Computed values

ordered TiNiGe0.5Si0.5 in Pmc2_1, no. 26, (010) facet, 14.0 Å thick layer | MACE-MPA-0 (machine-learned potential) | E_surf: 2.14 J/m2
MgRuGa in Amm2, no. 38, (100) facet, 10.5 Å thick layer | r2SCAN+SOC (remark: doubtful: it includes the strain energy of another functional's geometry) | E_surf: 1.38 J/m2
Zr2ZnIn in I4/mmm, no. 139, (100) facet, 4.3 Å thick layer | r2SCAN | E_surf: 1.49 J/m2
TaP in I41md, (100) surface, 5.0 Å film | r2SCAN+SOC (remark: doubtful: it includes the strain energy of another functional's geometry) | E_surf: 2.95 J/m2
TaAl in I4_1/amd, no. 141, (101) facet, 10.7 Å thick layer | optB86b-vdW (remark: doubtful: it includes the strain energy of another functional's geometry) | E_surf: 2.25 J/m2
LaZnGa3 in P2_1/m, no. 11, (001) facet, 17.1 Å thick layer | HSE06 (remark: doubtful: it includes the strain energy of another functional's geometry) | E_surf: 0.94 J/m2
Pt4Sn in Imma, (001) surface, 22.0 Å film | PET-MAD-S 1.6 (machine-learned potential) | E_surf: 1.73 J/m2
RbCrI3 in C2/m, (100) surface, 20.4 Å film | HSE06 | E_surf: 0.07 J/m2
Lu2BiO2 in I4/mmm, no. 139, (101) facet, 7.2 Å thick layer | r2SCAN+D3(BJ)-ATM | E_surf: 1.20 J/m2
hexagonal niobium disilicide, (0001) facet, 8.8 Å thick layer | MACE-MPA-0 (machine-learned potential) | E_surf: 1.95 J/m2
La2AsBi in R-3m, no. 166, (11-20) facet, 8.9 Å thick layer | PBEsol | E_surf: 1.02 J/m2
Ba2HfOS3 in Immm, no. 71, (010) facet, 12.4 Å thick layer | LDA (remark: doubtful: it includes the strain energy of another functional's geometry) | E_surf: 0.78 J/m2
TaW5Mo6 in Immm, no. 71, (001) facet, 20.1 Å thick layer | r2SCAN+SOC (remark: doubtful: it includes the strain energy of another functional's geometry) | E_surf: 3.29 J/m2
CeN in Fm-3m, (110) surface, 3.5 Å film | r2SCAN | E_surf: 1.34 J/m2
ZrInSb2 in Amm2, no. 38, (010) facet, 4.0 Å thick layer | SCAN+rVV10 (remark: doubtful: it includes the strain energy of another functional's geometry) | E_surf: 0.94 J/m2
MnCu2Zn6 in C2/m, no. 12, (010) facet, 3.8 Å thick layer | PBEsol (remark: not the ground state) | E_surf: 1.36 J/m2
TiCoNi4Al4 in Cm, no. 8, (010) facet, 6.1 Å thick layer | mBEEF (remark: doubtful: it includes the strain energy of another functional's geometry) | E_surf: 1.92 J/m2
AuCu3 in I4/mmm, (100) surface, 7.4 Å film | HSE06 (remark: doubtful: it includes the strain energy of another functional's geometry) | E_surf: 1.28 J/m2
Co5Pd in P-3m1, no. 164, (10-10) facet, 13.1 Å thick layer | PBEsol | E_surf: 2.37 J/m2
Ru3Ir in P6_3/mmc, no. 194, (10-10) facet, 9.3 Å thick layer | vdW-DF3-opt1 (remark: doubtful: it includes the strain energy of another functional's geometry) | E_surf: 3.42 J/m2
Zr3NbGa2C2 in P3m1, no. 156, (11-20) facet, 4.9 Å thick layer | HSE06 (remark: doubtful: it includes the strain energy of another functional's geometry) | E_surf: 2.24 J/m2
LaPdGeP in P4/nmm, (100) surface, 8.3 Å film | HSE06 (remark: doubtful: it includes the strain energy of another functional's geometry) | E_surf: 1.13 J/m2
Mo2Ru5 in R-3m, no. 166, (10-11) facet, 9.3 Å thick layer | PBEsol | E_surf: 2.99 J/m2
HfTi2Ga2 in P4/mbm, (100) surface, 3.6 Å film | PBEsol | E_surf: 2.23 J/m2
Ag2HgGeS3Se in Cm, (010) surface, 7.9 Å film | PBEsol | E_surf: 0.32 J/m2
Ti2RuSi2 in P4/mbm, (100) surface, 6.1 Å film | PBEsol | E_surf: 2.49 J/m2
Cd3SSe2 in Cc, no. 9, (010) facet, 12.7 Å thick layer | MACE-MPA-0 (machine-learned potential) | E_surf: 0.28 J/m2
Zn4SSe2Te in R3m, (11-20) surface, 4.0 Å film | r2SCAN+D3(BJ) | E_surf: 0.41 J/m2
Fe2Pd6Ag in C2/m, (100) surface, 8.1 Å film | EAM (force field) | E_surf: 1.82 J/m2
Ba2Y2Ge2O in I4/mmm, no. 139, (100) facet, 11.6 Å thick layer | HISS (remark: doubtful: it includes the strain energy of another functional's geometry) | E_surf: 1.08 J/m2
ScTiNi2 in P4/mmm, no. 123, (110) facet, 6.4 Å thick layer | r2SCAN | E_surf: 1.53 J/m2
CdGeN2 in I-42d, (110) surface, 6.9 Å film | HSE06 | E_surf: 1.58 J/m2